- Fr3HBrF in #12: r2SCAN meta-GGA volume 38.4 Å³/atom